At the PET-OMat-S (machine-learned potential) level, Mg3Y2Si2 (C2/m, #12) shows a wavenumber of the lowest-lying optical phonon at the Brillouin zone centre (negative if imaginary) of 113.9 cm-1.
According to PBEsol, Nb8Ru3Zn (P4/mmm) has a wavenumber of the lowest-lying optical phonon at the Brillouin zone centre (negative if imaginary) of 45.68 cm-1.
According to BEEF-vdW, Ga4B2As5Sb (P3m1, #156) has a wavenumber of the lowest-lying optical phonon at the Brillouin zone centre (negative if imaginary) of 25.12 cm-1.
According to PBEsol, Ga3ZnTi2 (Cmmm, #65) has a wavenumber of the lowest-lying optical phonon at the Brillouin zone centre (negative if imaginary) of 126.7 cm-1.
According to PET-OMat-S (machine-learned potential), GaZr4SiC2 (P-6m2, #187) has a wavenumber of the lowest-lying optical phonon at the Brillouin zone centre (negative if imaginary) of 69.37 cm-1.
At the PET-MAD-S 1.6 (machine-learned potential) level, HfPb2Se4 (I4/mmm, #139) shows a wavenumber of the lowest-lying optical phonon at the Brillouin zone centre (negative if imaginary) of -81.99 cm-1.
At the PET-OMat-S (machine-learned potential) level, Ir2PtCoSi5 (P3m1, #156) shows a wavenumber of the lowest-lying optical phonon at the Brillouin zone centre (negative if imaginary) of 41.10 cm-1.
At the PBEsol level, ordered In0.5Al0.5BSb2 (I-42m, #121) shows a wavenumber of the lowest-lying optical phonon at the Brillouin zone centre (negative if imaginary) of 56.87 cm-1.
According to PET-OMat-S (machine-learned potential), HfPd2In (P4/mmm) (+0.75% uniaxial strain along [100]) has a wavenumber of the lowest-lying optical phonon at the Brillouin zone centre (negative if imaginary) of 78.99 cm-1.
At the LDA level, CSe2 (P4_2/mnm, #136) (at 1 GPa) shows a wavenumber of the lowest-lying optical phonon at the Brillouin zone centre (negative if imaginary) of 17.74 cm-1.
At the PET-OMAD-S (machine-learned potential) level, SnHgAg2STe3 (Cc, #9) shows a wavenumber of the lowest-lying optical phonon at the Brillouin zone centre (negative if imaginary) of 17.60 cm-1.
At the SevenNet-0 (machine-learned potential) level, GaAu3Mn (P2_1/m, #11) shows a wavenumber of the lowest-lying optical phonon at the Brillouin zone centre (negative if imaginary) of 23.33 cm-1.
At the PBEsol level, PbCaGe2O6 (Fm-3m, #225) shows a wavenumber of the lowest-lying optical phonon at the Brillouin zone centre (negative if imaginary) of -177.8 cm-1.
At the PBEsol level, CaSbO3 (R-3, #148) shows a wavenumber of the lowest-lying optical phonon at the Brillouin zone centre (negative if imaginary) of 134.7 cm-1, a mean high-frequency relative permittivity of 5.754, an energy at which optical absorption first reaches 10 per micrometre of 2.024 eV, a reflectance at 589 nm of 30.85 %, an index of refraction n for 589 nm light of 3.322 and a k at 589 nm of 0.733.
At the PBEsol level, In4ScY3O12 (Pm, #6) shows a wavenumber of the lowest-lying optical phonon at the Brillouin zone centre (negative if imaginary) of -103.7 cm-1, a mean high-frequency relative permittivity of 4.734 and an orientationally averaged refractive index in the long-wavelength limit of 2.176.
At the MEAM (force field) level, MnCo2Fe9 (P4/mmm) shows a wavenumber of the lowest-lying optical phonon at the Brillouin zone centre (negative if imaginary) of 92.88 cm-1.